Relaxed structures from a DFT study of Pt on Ge's site at the 30° Shockley partial in Ge (Fd-3m)

They can include metastable forms and reference structures, such as a clean host or a free molecule. Learned potentials proposed many of the starting structures, and made any amorphous part.

The defect in the dipole's cell (Ge575Pt, charge -1, net moment 1 μB), relaxed in r2SCAN:
576
Lattice="21.4749 -19.7064 0.976 20.3655 19.7064 -0.8394 0 0 16.0607" pbc="T T T"
Ge 12.506 6.939 -0.28
Ge 12.513 9.423 -0.325
Ge 28.772 10.246 -0.292
Ge 17.225 6.143 -0.158
Ge 26.496 6.956 -0.2
Ge 26.472 9.407 -0.205
Ge 14.853 10.235 -0.209
Ge 14.878 12.705 -0.186
Ge 17.28 3.685 -0.089
Ge 24.247 3.68 -0.081
Ge 24.189 6.135 -0.138
Ge 19.547 6.957 -0.132
Ge 19.525 9.416 -0.148
Ge 21.845 10.234 -0.148
Ge 21.852 12.692 -0.117
Ge 17.218 13.517 -0.123
Ge 24.168 13.513 -0.147
Ge 24.205 15.97 -0.079
Ge 21.943 2.858 -0.049
Ge 17.279 15.979 -0.047
Ge 19.618 16.808 -0.024
Ge 19.75 -0.418 0.093
Ge 15.199 0.403 0.078
Ge 22.049 0.402 0.071
Ge 19.891 -2.874 0.2
Ge 12.935 -0.432 0.157
Ge 12.97 -2.904 0.288
Ge 26.877 -2.875 0.288
Ge 29.333 -6.949 0.447
Ge 10.748 -6.307 0.455
Ge 10.741 -3.899 0.458
Ge 31.679 -3.632 0.517
Ge 8.411 -7.028 0.577
Ge 31.672 -6.114 0.57
Ge 6.142 -2.895 0.699
Ge 34.037 -2.851 0.897
Ge 6.203 -0.409 0.875
Ge 3.948 0.43 0.971
Ge 41.283 -0.425 1.1
Ge 38.993 0.413 1.153
Ge 4.231 2.888 1.2
Ge 34.235 -0.394 1.323
Ge 6.6 3.689 1.283
Ge 6.647 6.156 1.373
Ge 34.547 3.753 1.472
Ge 34.576 6.193 1.522
Ge 8.996 6.94 1.589
Ge 29.957 6.985 1.642
Ge 32.241 2.974 1.678
Ge 29.942 9.43 1.678
Ge 11.352 10.257 1.663
Ge 9.6 -0.655 1.794
Ge 11.434 2.809 1.758
Ge 13.755 3.669 1.839
Ge 27.72 3.657 1.815
Ge 13.712 6.136 1.756
Ge 27.668 6.122 1.783
Ge 16.041 6.957 1.834
Ge 16.029 9.421 1.813
Ge 25.313 10.226 1.811
Ge 25.313 12.676 1.84
Ge 18.457 2.86 1.944
Ge 25.414 2.859 1.93
Ge 20.77 3.678 1.946
Ge 20.712 6.135 1.885
Ge 23.026 6.954 1.869
Ge 23.001 9.408 1.856
Ge 18.358 10.236 1.857
Ge 18.374 12.698 1.887
Ge 20.701 13.518 1.901
Ge 30.038 -0.416 2.007
Ge 20.753 15.977 1.974
Ge 23.075 16.808 1.953
Ge 16.287 -0.423 2.139
Ge 23.22 -0.423 2.09
Ge 11.749 0.381 2.137
Ge 18.586 0.405 2.099
Ge 25.504 0.405 2.069
Ge 18.755 -16.821 2.178
Ge 21.079 -15.989 2.163
Ge 21.134 -13.53 2.243
Ge 21.066 -3.695 2.22
Ge 16.422 -2.88 2.23
Ge 23.377 -2.877 2.228
Ge 16.517 -12.696 2.295
Ge 23.461 -12.709 2.264
Ge 16.521 -10.246 2.326
Ge 23.479 -10.248 2.3
Ge 18.832 -9.425 2.291
Ge 18.811 -6.97 2.282
Ge 25.799 -6.969 2.335
Ge 14.171 -6.172 2.344
Ge 21.123 -6.151 2.275
Ge 14.129 -3.716 2.293
Ge 28.086 -3.681 2.34
Ge 32.199 0.619 2.332
Ge 11.893 -9.472 2.444
Ge 25.809 -9.433 2.352
Ge 28.127 -6.146 2.423
Ge 9.582 -3.012 2.432
Ge 30.413 -2.828 2.435
Ge 30.494 -10.28 2.524
Ge 11.881 -7.031 2.474
Ge 32.849 -6.968 2.602
Ge 7.255 -6.219 2.604
Ge 7.277 -3.78 2.651
Ge 35.194 -6.169 2.792
Ge 7.578 0.375 2.8
Ge 35.245 -3.701 2.877
Ge 37.61 -2.899 2.949
Ge 2.83 -0.424 2.97
Ge 0.546 0.417 3.026
Ge 37.882 -0.438 3.158
Ge 35.62 0.395 3.241
Ge 7.8 2.824 3.273
Ge 35.69 2.879 3.426
Ge 33.424 7.003 3.55
Ge 10.176 6.08 3.633
Ge 10.172 3.583 3.691
Ge 31.091 3.87 3.656
Ge 31.087 6.278 3.669
Ge 12.513 6.933 3.739
Ge 12.517 9.416 3.699
Ge 28.788 10.231 3.715
Ge 28.86 2.876 3.843
Ge 26.507 6.955 3.8
Ge 26.479 9.409 3.801
Ge 14.854 10.237 3.81
Ge 14.876 12.709 3.837
Ge 14.949 2.853 3.892
Ge 17.272 3.677 3.931
Ge 24.25 3.683 3.932
Ge 17.218 6.137 3.86
Ge 24.197 6.138 3.874
Ge 19.541 6.955 3.884
Ge 19.524 9.415 3.867
Ge 21.845 10.235 3.867
Ge 21.859 12.694 3.896
Ge 17.215 13.517 3.9
Ge 24.177 13.517 3.863
Ge 24.225 15.976 3.93
Ge 28.899 0.405 4.003
Ge 21.947 2.86 3.965
Ge 17.272 15.978 3.981
Ge 19.608 16.807 3.999
Ge 19.779 -0.417 4.105
Ge 26.631 -0.416 4.106
Ge 15.077 0.4 4.13
Ge 22.07 0.405 4.088
Ge 22.216 -16.817 4.163
Ge 17.628 -15.985 4.211
Ge 24.557 -15.986 4.192
Ge 17.594 -3.699 4.239
Ge 19.895 -2.872 4.216
Ge 12.768 -0.458 4.236
Ge 17.666 -13.527 4.283
Ge 24.618 -13.525 4.275
Ge 19.982 -12.704 4.26
Ge 26.958 -12.713 4.346
Ge 19.992 -10.246 4.295
Ge 15.364 -9.428 4.344
Ge 22.312 -9.427 4.303
Ge 15.344 -6.977 4.34
Ge 22.293 -6.969 4.293
Ge 17.649 -6.153 4.291
Ge 24.615 -6.154 4.326
Ge 24.56 -3.695 4.262
Ge 12.973 -2.906 4.31
Ge 26.876 -2.865 4.307
Ge 13.065 -10.272 4.422
Ge 26.986 -10.243 4.375
Ge 29.326 -9.43 4.502
Ge 29.335 -6.947 4.458
Ge 10.7 -6.178 4.478
Ge 10.684 -3.714 4.489
Ge 31.683 -3.604 4.507
Ge 8.407 -7.027 4.59
Ge 31.676 -6.097 4.561
Ge 6.185 -2.925 4.705
Ge 6.4 -0.458 4.822
Ge 34.077 -2.86 4.88
Ge 4.098 0.409 4.936
Ge 32.299 0.629 4.902
Ge 34.444 -0.422 5.229
Ge 41.232 -0.426 5.158
Ge 38.948 0.414 5.223
Ge 4.254 2.878 5.204
Ge 6.615 3.681 5.278
Ge 6.657 6.152 5.378
Ge 34.581 3.772 5.455
Ge 34.588 6.209 5.532
Ge 32.285 2.986 5.566
Ge 9.002 6.942 5.599
Ge 29.948 7.021 5.712
Ge 29.94 9.455 5.721
Ge 11.346 10.275 5.673
Ge 11.403 2.792 5.789
Ge 27.7 3.706 5.845
Ge 13.701 6.122 5.779
Ge 27.657 6.159 5.81
Ge 16.027 9.415 5.828
Ge 25.312 10.227 5.819
Ge 30.261 -0.365 5.927
Ge 25.41 2.867 5.949
Ge 13.737 3.65 5.862
Ge 20.715 6.137 5.898
Ge 16.034 6.949 5.851
Ge 23.028 6.955 5.881
Ge 23.001 9.409 5.869
Ge 18.359 10.231 5.872
Ge 18.38 12.693 5.901
Ge 25.307 12.675 5.856
Ge 20.707 13.516 5.913
Ge 18.463 2.862 5.958
Ge 20.774 3.681 5.96
Ge 20.763 15.976 5.984
Ge 23.088 16.808 5.961
Ge 16.324 -0.423 6.112
Ge 23.22 -0.418 6.123
Ge 18.613 0.408 6.093
Ge 25.507 0.412 6.104
Ge 18.752 -16.818 6.203
Ge 21.077 -15.984 6.187
Ge 21.069 -3.69 6.238
Ge 16.429 -2.879 6.239
Ge 23.38 -2.872 6.249
Ge 21.133 -13.524 6.261
Ge 16.528 -12.686 6.305
Ge 23.459 -12.7 6.282
Ge 16.526 -10.237 6.341
Ge 23.483 -10.238 6.316
Ge 18.837 -9.419 6.309
Ge 18.813 -6.965 6.302
Ge 21.126 -6.147 6.294
Ge 14.137 -3.716 6.315
Ge 11.575 0.355 6.261
Ge 11.896 -9.466 6.433
Ge 25.814 -9.421 6.37
Ge 11.887 -7.03 6.437
Ge 25.81 -6.954 6.35
Ge 14.179 -6.17 6.353
Ge 28.142 -6.127 6.434
Ge 28.105 -3.654 6.353
Ge 30.441 -2.796 6.43
Ge 30.494 -10.277 6.539
Ge 32.836 -6.944 6.616
Ge 7.249 -6.226 6.625
Ge 9.55 -3.001 6.581
Ge 7.255 -3.789 6.7
Ge 35.184 -6.16 6.813
Ge 35.226 -3.691 6.906
Ge 2.9 -0.423 6.93
Ge 7.392 0.413 6.926
Ge 37.588 -2.889 6.971
Ge 0.614 0.418 6.998
Ge 37.76 -0.418 7.214
Ge 9.528 -0.649 7.258
Ge 35.467 0.447 7.313
Ge 7.763 2.847 7.307
Ge 35.657 2.915 7.449
Ge 31.15 3.721 7.645
Ge 33.431 7.013 7.564
Ge 10.153 3.592 7.713
Ge 10.166 6.088 7.653
Ge 31.133 6.176 7.669
Ge 12.511 9.43 7.71
Ge 28.773 10.252 7.738
Ge 28.865 2.903 7.844
Ge 12.504 6.943 7.754
Ge 26.488 6.979 7.818
Ge 26.468 9.423 7.817
Ge 14.853 10.237 7.822
Ge 14.878 12.706 7.847
Ge 29.07 0.457 7.937
Ge 14.965 2.852 7.904
Ge 17.28 3.686 7.944
Ge 17.225 6.144 7.874
Ge 24.189 6.14 7.892
Ge 19.547 6.958 7.9
Ge 19.527 9.417 7.884
Ge 21.847 10.234 7.884
Ge 21.853 12.693 7.914
Ge 17.219 13.517 7.908
Ge 24.17 13.511 7.883
Ge 21.944 2.86 7.982
Ge 24.246 3.685 7.951
Ge 17.28 15.979 7.986
Ge 24.206 15.969 7.952
Ge 19.621 16.808 8.006
Ge 19.76 -0.415 8.135
Ge 26.768 -0.398 8.077
Ge 15.197 0.403 8.113
Ge 22.064 0.405 8.12
Ge 22.235 -16.816 8.172
Ge 17.615 -15.983 8.231
Ge 24.573 -15.987 8.197
Ge 19.898 -2.87 8.236
Ge 12.933 -0.431 8.189
Ge 17.663 -13.523 8.301
Ge 24.626 -13.524 8.283
Ge 19.981 -12.701 8.278
Ge 19.997 -10.242 8.311
Ge 22.317 -9.42 8.32
Ge 22.305 -6.96 8.308
Ge 17.644 -6.148 8.309
Ge 24.628 -6.14 8.342
Ge 17.593 -3.692 8.257
Ge 24.58 -3.679 8.277
Ge 12.97 -2.903 8.319
Ge 26.902 -2.851 8.326
Ge 26.966 -12.717 8.356
Ge 13.052 -10.247 8.437
Ge 26.989 -10.244 8.389
Ge 15.363 -9.428 8.361
Ge 15.338 -6.977 8.359
Ge 29.326 -9.423 8.516
Ge 29.331 -6.936 8.477
Ge 10.748 -6.304 8.485
Ge 10.741 -3.898 8.488
Ge 31.662 -3.573 8.538
Ge 8.411 -7.024 8.608
Ge 31.665 -6.073 8.582
Ge 6.143 -2.897 8.73
Ge 34.045 -2.834 8.908
Ge 6.202 -0.41 8.907
Ge 3.946 0.43 9.004
Ge 41.297 -0.425 9.132
Ge 39.014 0.416 9.187
Ge 4.232 2.889 9.232
Ge 34.293 -0.382 9.315
Ge 6.601 3.691 9.314
Ge 6.648 6.16 9.404
Ge 34.565 3.774 9.498
Ge 34.589 6.211 9.551
Ge 8.997 6.947 9.619
Ge 32.254 3.029 9.69
Ge 29.961 7.011 9.686
Ge 29.946 9.448 9.715
Ge 11.344 10.287 9.689
Ge 9.598 -0.655 9.825
Ge 11.434 2.81 9.789
Ge 27.7 3.742 9.842
Ge 13.712 6.137 9.786
Ge 27.66 6.184 9.809
Ge 16.028 9.424 9.844
Ge 25.315 10.225 9.844
Ge 13.754 3.671 9.87
Ge 20.715 6.136 9.916
Ge 16.041 6.959 9.865
Ge 23.028 6.955 9.902
Ge 23.003 9.409 9.887
Ge 18.358 10.238 9.888
Ge 18.373 12.7 9.919
Ge 25.314 12.675 9.872
Ge 20.701 13.518 9.932
Ge 30.096 -0.34 10.032
Ge 18.461 2.861 9.976
Ge 25.426 2.871 9.957
Ge 20.773 3.68 9.979
Ge 20.752 15.977 10.007
Ge 23.076 16.807 9.985
Ge 23.294 -0.407 10.12
Ge 18.588 0.407 10.132
Ge 25.61 0.418 10.099
Ge 18.764 -16.817 10.209
Ge 21.086 -15.985 10.195
Ge 16.289 -0.421 10.172
Ge 11.746 0.382 10.168
Ge 32.276 0.668 10.244
Ge 21.139 -13.525 10.274
Ge 16.529 -12.683 10.325
Ge 23.465 -12.703 10.295
Ge 23.486 -10.239 10.331
Ge 18.841 -9.414 10.322
Ge 18.822 -6.96 10.313
Ge 21.136 -6.139 10.308
Ge 14.131 -3.712 10.324
Ge 21.086 -3.681 10.253
Ge 16.424 -2.877 10.261
Ge 23.403 -2.862 10.268
Ge 16.53 -10.234 10.357
Ge 25.815 -9.42 10.384
Ge 25.811 -6.953 10.369
Ge 14.175 -6.167 10.376
Ge 28.108 -3.651 10.383
Ge 11.898 -9.461 10.477
Ge 11.884 -7.023 10.505
Ge 28.139 -6.122 10.458
Ge 9.582 -3.013 10.463
Ge 30.422 -2.767 10.479
Ge 30.493 -10.27 10.555
Ge 32.833 -6.925 10.634
Ge 7.256 -6.22 10.637
Ge 7.277 -3.781 10.683
Ge 35.189 -6.159 10.819
Ge 7.576 0.375 10.832
Ge 35.233 -3.694 10.906
Ge 37.604 -2.896 10.976
Ge 2.829 -0.426 11.005
Ge 0.544 0.417 11.063
Ge 37.893 -0.438 11.186
Ge 35.633 0.394 11.268
Ge 7.8 2.825 11.303
Ge 35.691 2.876 11.452
Ge 33.435 7.014 11.581
Ge 10.171 3.585 11.721
Ge 31.111 3.884 11.694
Ge 10.175 6.083 11.662
Ge 31.105 6.288 11.703
Ge 12.513 9.428 11.721
Ge 28.857 2.965 11.836
Ge 12.51 6.942 11.764
Ge 26.508 6.961 11.847
Ge 26.479 9.413 11.841
Ge 14.851 10.244 11.839
Ge 28.79 10.231 11.755
Ge 14.95 2.853 11.921
Ge 17.218 6.139 11.89
Ge 24.201 6.137 11.905
Ge 19.542 6.955 11.915
Ge 19.525 9.415 11.897
Ge 21.846 10.234 11.898
Ge 14.868 12.717 11.868
Ge 21.859 12.694 11.927
Ge 17.21 13.519 11.931
Ge 24.178 13.514 11.897
Ge 21.956 2.861 11.995
Ge 17.273 3.678 11.96
Ge 24.26 3.681 11.966
Ge 17.263 15.981 12.012
Ge 24.226 15.973 11.962
Ge 19.602 16.808 12.029
Ge 19.8 -0.414 12.127
Ge 22.099 0.407 12.108
Ge 29.046 0.539 12.075
Ge 22.217 -16.816 12.196
Ge 17.627 -15.984 12.239
Ge 24.558 -15.985 12.224
Ge 19.902 -2.869 12.245
Ge 26.77 -0.372 12.167
Ge 15.074 0.4 12.158
Ge 17.669 -13.526 12.313
Ge 24.62 -13.522 12.306
Ge 19.985 -12.7 12.291
Ge 19.998 -10.24 12.326
Ge 22.319 -9.416 12.335
Ge 22.308 -6.955 12.325
Ge 17.654 -6.149 12.321
Ge 17.599 -3.695 12.268
Ge 24.602 -3.668 12.301
Ge 12.972 -2.906 12.341
Ge 12.767 -0.457 12.266
Ge 26.959 -12.708 12.377
Ge 26.989 -10.236 12.406
Ge 15.37 -9.422 12.375
Ge 15.349 -6.973 12.371
Ge 24.633 -6.132 12.361
Ge 26.929 -2.829 12.368
Ge 13.073 -10.264 12.453
Ge 29.327 -9.418 12.534
Ge 29.341 -6.93 12.496
Ge 10.701 -6.177 12.511
Ge 10.684 -3.714 12.521
Ge 8.407 -7.027 12.626
Ge 31.666 -6.046 12.605
Ge 31.654 -3.524 12.597
Ge 6.185 -2.926 12.736
Ge 32.217 0.515 12.76
Ge 34.072 -2.85 12.912
Ge 6.399 -0.458 12.853
Ge 4.097 0.408 12.968
Ge 34.411 -0.412 13.233
Ge 41.22 -0.425 13.195
Ge 4.253 2.878 13.235
Ge 38.931 0.412 13.263
Ge 6.615 3.681 13.309
Ge 6.657 6.152 13.408
Ge 34.549 3.738 13.476
Ge 32.269 2.871 13.572
Ge 34.578 6.182 13.561
Ge 9.002 6.942 13.628
Ge 11.345 10.277 13.7
Ge 11.403 2.792 13.818
Ge 13.7 6.125 13.804
Ge 29.956 7.003 13.751
Ge 29.944 9.442 13.757
Ge 13.737 3.652 13.889
Ge 27.718 3.688 13.892
Ge 20.717 6.136 13.928
Ge 27.664 6.143 13.853
Ge 16.033 6.951 13.88
Ge 23.03 6.952 13.912
Ge 16.026 9.417 13.856
Ge 23.002 9.406 13.9
Ge 18.357 10.232 13.902
Ge 25.313 10.222 13.859
Ge 18.378 12.694 13.93
Ge 25.308 12.671 13.892
Ge 20.705 13.516 13.943
Pt 30.29 -0.304 13.965
Ge 18.465 2.862 13.986
Ge 25.421 2.862 13.983
Ge 20.776 3.68 13.989
Ge 20.76 15.976 14.013
Ge 23.086 16.808 13.991
Ge 16.326 -0.423 14.135
Ge 23.238 -0.417 14.145
Ge 18.616 0.407 14.111
Ge 25.534 0.405 14.133
Ge 18.746 -16.819 14.234
Ge 21.073 -15.984 14.218
Ge 21.133 -13.524 14.292
Ge 16.519 -12.7 14.335
Ge 23.46 -12.697 14.313
Ge 23.487 -10.233 14.346
Ge 18.834 -9.424 14.339
Ge 18.812 -6.968 14.332
Ge 21.125 -6.148 14.324
Ge 14.136 -3.717 14.345
Ge 21.072 -3.691 14.266
Ge 16.428 -2.879 14.267
Ge 23.383 -2.871 14.277
Ge 11.575 0.356 14.29
Ge 16.522 -10.247 14.371
Ge 25.819 -9.411 14.4
Ge 25.825 -6.94 14.384
Ge 14.179 -6.172 14.383
Ge 28.185 -3.61 14.408
Ge 11.896 -9.471 14.465
Ge 11.887 -7.033 14.469
Ge 28.158 -6.096 14.473
Ge 30.494 -10.276 14.568
Ge 32.83 -6.941 14.643
Ge 9.549 -3.001 14.612
Ge 30.505 -2.631 14.578
Ge 7.248 -6.226 14.658
Ge 7.255 -3.789 14.731
Ge 35.177 -6.156 14.847
Ge 35.216 -3.685 14.938
Ge 37.577 -2.889 15.004
Ge 2.896 -0.423 14.961
Ge 0.609 0.417 15.031
Ge 7.393 0.413 14.956
Ge 37.713 -0.417 15.249
Ge 9.529 -0.649 15.288
Ge 35.399 0.442 15.349
Ge 7.764 2.847 15.337
Ge 35.637 2.906 15.477
Ge 33.418 6.985 15.591
Ge 10.153 3.591 15.743
Ge 31.14 3.628 15.661
Ge 10.166 6.086 15.681
Ge 31.13 6.108 15.698
Ge 29.006 0.267 15.918
Ge 28.869 2.765 15.865
Ge 14.965 2.852 15.932
Ge 22.23 -16.817 16.202
Ge 24.569 -15.988 16.227
Ge 26.691 -0.426 16.163
Ge 17.599 -15.991 16.261
Ge 17.654 -13.533 16.331
Ge 24.624 -13.526 16.313
Ge 19.973 -12.709 16.308
Ge 19.991 -10.25 16.341
Ge 22.31 -9.43 16.35
Ge 22.295 -6.972 16.338
Ge 17.638 -6.155 16.337
Ge 17.587 -3.697 16.285
Ge 24.563 -3.701 16.305
Ge 26.964 -12.721 16.385
Ge 26.988 -10.248 16.418
Ge 15.355 -9.441 16.39
Ge 15.332 -6.988 16.388
Ge 24.616 -6.156 16.371
Ge 13.045 -10.269 16.467
Ge 29.324 -9.432 16.547
